Ru-site B in amorphous Ru37Ta37N26, mean over sites by r²SCAN (remark: not checked against measurements; a learned potential made the glass; some hops don't start from their lowest state; only 2 sites gave a value; sites were chosen for an easy hop of the host's atom) => migration energy for exchange with a neighbouring Ru vacancy 1.02 eV
monoclinic HfO2 in P21/c, S on O's site next to a vacancy of Hf, charge -1, spin 1/2, on the O site with 3 Hf at a mean 2.08 Å, about C1 symmetry, nucleus: O with 3 Hf at 2.05 to 2.10 Å, 2.76 Å from the atom with the most spin by r2SCAN on HSE06 geometries (remark: this charge is never the stable one) => e²qQ/h for ¹⁷O 1.44 MHz, integrated spin magnetization in the atom's Voronoi volume 0.014 electrons
InGaZnO4 (amorphous, low density, 5.24 g/cm³), O atom (neighbours Ga at 1.78 Å (which has 4 O), Ga at 1.89 Å (4 O), Zn at 1.93 Å (4 O); 3.51 Å from the defect) at an O vacancy with one H 4.2 Å away (charge -1; as H on metal; the missing O was bonded to 2 In and 1 Zn; the metals nearest to the vacant site are In at 1.6 Å, In at 1.8 Å, Zn at 2.2 Å, Zn at 2.6 Å and In at 3.4 Å) by LAK ΔSCF on r2SCAN geometries (remark: not checked against measurements; a learned potential made the glass; metals trap two of the electrons, and in HSE06 such forms are almost never as stable as charge +1; without the cell's charged background, about 0.2 eV higher per unit of positive charge) => O 1s chemical shift in binding energy, referenced to the average of all O sites in the defect-free film -0.09 eV
RhO(CH2CHCHCH2)* dissociation to Rh(CH2CHCHCH2)* + O* at the (100) surface of rhodium by optB88-vdW//rev-vdW-DF2 (remark: this method puts whole depositions too far uphill) => energy change of the surface reaction, each species adsorbed on its own -0.05 eV
reaction Si3H8* → SiH3SiH2* + SiH3* on Si-terminated PtSi(011) (axes b < a < c) precovered with 15.8 Si per nm², 1.58 nm² cell by r2SCAN+rVV10//rev-vdW-DF2 (remark: the same calculation in rev-vdW-DF2 missed its lab check on clean surfaces' barriers; the search may have missed a lower arrangement of the layer) => forward activation barrier from the adsorbed reactant 1.12 eV, apparent activation barrier, referenced to the gas-phase reactant 0.59 eV
pristine (101) facet of anatase TiO2, surface Ti atom (bonded to 5 O and H, and to C of the adsorbate; 0.7 Å below the adsorbate-free surface's top heavy atom) beside intact adsorbed AlEt3, coverage 0.86 per nm² by HSE06 ΔSCF on r2SCAN+rVV10 geometries (remark: its lab check passed, but had no case like this; its calibration, in a metal, may not carry over; at best metastable, as a reacted form is lower; less sure, as electrons probably drifted into a level that the hole pulls down; less sure for a transition metal in a compound) => Ti 2p3/2 BE (vs. E_vac of the adsorbate-free surface, one-point calibration to experiment) 463.37 eV
polar orthorhombic (Pca21) ZrO2 with Al on 3.12% of the cation sites and H on 1.56% of the anion sites, stress-free, one quasi-random Zr31AlO63H cell by LDA (remark: not checked against measurements) => one third of the trace of the optical dielectric tensor 5.47
hafnium diboride (HfB2) in P6/mmm, lanthanum diffusion via vacancies, on Hf's site, paired with a vacancy of Hf by optB86b-vdW on r2SCAN geometries (remark: not checked against measurements; activation energies built on it missed their lab check) => activation energy for migration within the (001) plane 6.17 eV, E_m (3D), upper bound 9.61 eV, energy of the highest solute–vacancy exchange transition state above the lowest-energy solute–vacancy pair 3.46 eV
HNMe2 adsorbed on bare α-Al2O3(1-102), coverage 0.82 per nm², intact by r2SCAN+rVV10 => adsorbate charge state from Bader charge analysis (net charge, electron gain negative) -0.01 e, vacuum level shift upon adsorption -0.66 eV
adsorbed HCO on Ru(0001) bearing 1.3 preadsorbed 1,5-cyclooctadiene (cod) molecules per nm², 1.59 nm² cell, cod: 1,5-cyclooctadiene by r2SCAN+rVV10//rev-vdW-DF2 (remark: the same calculation in rev-vdW-DF2 missed its lab check on clean surfaces; an adsorbed state may be short-lived; the clean surface's cell may differ in width) => shift in adsorption energy vs. the clean surface (positive if weaker) 0.03 eV
clean Mo(110) surface, band of the umbrella of CH3 bonded to Mo and Si (mixed with the antisymmetric deformation of CH3 bonded to Mo and Si; 3 modes per cell) at the reacting site before the step Cl* + SiMe3* → SiMe3Cl (earlier: SiMe3Cl dissociates at its bond to Cl), 1.1 nm² cell by r2SCAN+rVV10 => contribution of the assigned motion to the band 57 %
rutile GeO2 in P42/mnm, vanadium (V, which isn't a vacancy) on Ge's site, in its lowest form at each charge by DD-r2SCAN (remark: not checked against measurements) => lowest principal value of the elastic dipole tensor for q = +1, E_F = E_VBM (positive = expansive) -1.2 eV, middle eigenvalue of the elastic dipole tensor, charge state +1, E_F at the valence band maximum (positive for lattice expansion) 0.5 eV, P_1 in the +1 charge state for E_F = E_v (elastic dipole principal values ordered P_1 ≥ P_2 ≥ P_3, positive for dilatation of the crystal) 5.8 eV